| Crystal | Symmetry | Theory | Transverse speed of sound in a polycrystal [km/s] | Elastic Debye temperature [K] | measured |
|---|---|---|---|---|---|
| AuTa | Cmme | DFT (PBEsol) | 1.250 | 164.0 | - |
| Pt$_3$CrY$_2$Si$_4$ | P$\bar{4}$m2 | DFT (PBEsol) | 2.615 | 341.6 | - |
| CuTa | Cmcm | DFT (PBEsol) | 2.073 | 284.6 | - |
| ScHf$_3$Ge$_4$Sb$_4$ | P$\bar{1}$ | PET-OMat-S (machine-learned potential) | 2.451 | 292.7 | - |
| MnNi | P4/mmm | DFT (PBEsol) | 3.538 | 526.8 | MnNi (L1_0, P4/mmm): Debye temperature = 422 K (calorimetric, low-temperature specific heat) |
| CdNiPt$_4$ | P4/mmm | DFT (LDA) | 2.086 | 287.1 | - |
| PdRu$_3$Sc$_4$ | I4/mmm | PET-MAD-S 1.6 (machine-learned potential) | 2.866 | 373.2 | - |
| Cu$_3$Ni$_{12}$Co | P4/mmm | DFT (PBEsol) | 3.200 | 485.9 | - |
| HgCdSSe | I$\bar{4}$m2 | Stillinger-Weber (force field) | 2.054 | 229.1 | - |
| CoRu$_3$WTi$_3$ | P4mm | DFT (r2SCAN) | 3.341 | 458.2 | - |
| Ga$_2$BaSe$_2$Te$_2$ | Cccm | DFT (r2SCAN) | 1.748 | 180.2 | - |
| CoTa | Cmcm | hybrid DFT (HSE06) | 2.900 | 400.3 | - |